Simulation summary

When C18H14N2O4 (#2) is calculated with r²SCAN + spin-orbit coupling, the hole-band spin splitting is 0.00 meV, the spin-splitting coefficient αVB is 0.00 eV Å, the conduction-band spin splitting Δc is 0.00 meV and the spin-splitting coefficient αCB is 0.00 eV Å. When Sr6As2PI3 (C2/m) is calculated with r²SCAN+rVV10, the shortest Sr–P bond length is 3.02 Å, the shortest Sr–As bond length is 3.07 Å and the shortest Sr–I bond length is 3.51 Å. We ran r²SCAN+U on Sr5Ca3Mn7TiO24 (#8) and found that its m*_DOS (electrons) is 1.7 mₑ, its effective density of states at the conduction band edge at 300 K is 5.6e+19 cm^-3, its separation between the lowest conduction band and the next one of the same spin is 0.00 eV, its separation between the spin-up and spin-down conduction band minima is 0.00 eV, its effective mass of holes is 1.7 mₑ and its hole density-of-states effective mass is 2.4 mₑ. We ran r²SCAN+U on NiNbO4 (#12) and found that its principal component of the electric field gradient at the nickel site is -3.73 ×10²¹ V/m², its EFG asymmetry parameter η at the Ni site is 0.54, its magnitude of CQ(Ni) is 14.6 MHz, its max. NQR freq. (Ni) is 7.65 MHz, its principal component of the electric field gradient at the niobium site is 4.91 ×10²¹ V/m² and its EFG asymmetry parameter η at the Nb site is 0.13. We ran DFT-r2SCAN on ordered Hf0.5Ti0.5As (#164) and found that its free-carrier plasma energy without interband screening is 2.74 eV, its minimum Drude plasma frequency over polarization directions is 2.06 eV, its lowest plasmon frequency is 19.23 eV, its opaque-surface solar absorptance α_sol is 46 %, its VLT (10 nm film) is 31 % and its width of the hyperbolic region is 0.00 eV. We ran DFT-r2SCAN on Ta2FeNi (#38) and found that its Im ε_inter at ħω = 0.5 eV is 75, its Im ε_inter at ħω = 0.75 eV is 53, its Im ε_inter at ħω = 1 eV is 46, its Im ε_inter at ħω = 1.25 eV is 42, its Im ε_inter at ħω = 1.5 eV is 32 and its Im ε_inter at ħω = 2 eV is 27. We ran DFT-r2SCAN on Fe4Rh5Cu (P4/mmm) and found that its cell volume per atom is 13.3 Å³/atom. We ran DFT-r2SCAN on K2Na3P3O10 (#15) and found that its average K Bader charge is 0.87 e, its average Na Bader charge is 0.90 e, its average P Bader charge is 3.84 e and its average O Bader charge is -1.60 e. We ran DFT-r2SCAN on BiMgF5 (#14) and found that its conduction-band effective mass is 0.93 mₑ. When YbMnSb2 (#129) is calculated with DFT-r2SCAN, the Re(ε) at 633 nm is 2.1 and the imaginary permittivity ε″ at 633 nm is 12. We ran DFT-r2SCAN on Fe2CuAl2 (R-3m) and found that its principal component of the electric field gradient at the aluminum site is 0.48 ×10²¹ V/m², its EFG asymmetry parameter η at the Al site is 0.00, its magnitude of CQ(Al) is 1.71 MHz and its max. NQR freq. (Al) is 0.512 MHz. We ran r²SCAN+rVV10 on Cs4Pa3US12 (#229) and found that its occupation n_5p per Cs atom is 6.0, its centroid of the occupied Cs 5p PDOS (E_VBM = 0) is -7.26 eV, its occupation n_6d per Pa atom is 2.8, its occupation n_5f per Pa atom is 1.7, its centroid of the occupied Pa 5f PDOS (E_VBM = 0) is -1.55 eV and its occupation n_6d per U atom is 2.7. We ran r²SCAN+rVV10 on BaCu3Te3 (#176) and found that its theoretical Eg (with SOC) is 0.00 eV. When SrAu3 (#62) is calculated with DFT-r2SCAN, the density of states at the Fermi level is 0.26 per eV per atom. We ran r²SCAN+rVV10 on Cd2MnSe3 (#9) and found that its hole effective mass along [010] is 1.0 mₑ, its hole effective mass along the a axis is 1.3 mₑ and its out-of-plane hole effective mass (⊥ ab) is 4.1 mₑ. We ran DFT-r2SCAN on La2NiN3 (#71) and found that its Re(ε) at 633 nm is 8.0 and its imaginary permittivity ε″ at 633 nm is 6.6.